Computed values

Compound  Case  Theory  Remark  Adsorption energy (negative if bound) [eV]
SiH2I2/a-InGaZnO4, clean amorphous surface  coverage 0.86 per nm², intact  ωB97M-V//r2SCAN+rVV10  not checked against measurements; one small patch, and a learned potential made the glass; at best metastable, as a reacted form is lower in r2SCAN+rVV10  -1.71